DFT results

* α-Al2O3, defect pair of a Cl substitutional on O and interstitial O (Cl_O–O_i), net charge +1 e: r2SCAN (remark: such values missed their lab check, which had only other elements) initial-state shift in Al 2p core-electron binding energy (ΔCEBE) from its perfect-crystal value, for a single atom 1.4 Å from the defect center 0.27 eV, initial-state shift in Al 2p core-electron binding energy (ΔCEBE) from its perfect-crystal value, for a single atom 2.2 Å from the defect center 0.42 eV, initial-state chemical shift of the aluminum 2p binding energy, referenced to the perfect host, for the atom with the 3rd highest value among 3 distinct kinds located 3.0 Å from the centre of the defect 0.42 eV, aluminum 2p initial-state chemical shift in binding energy, referenced to the perfect lattice, for the atom with the 2nd highest value among 3 distinct kinds lying 3.0 Å from the centre of the defect 0.60 eV, initial-state ΔE_B(Al 2p), defective minus perfect crystal, for a single atom 3.0 Å from the defect centre (highest signed value of 3 site types there) 0.82 eV, initial-state shift in Al 2p core-electron binding energy (ΔCEBE) from its perfect-crystal value, for a single atom 3.1 Å from the defect center 0.72 eV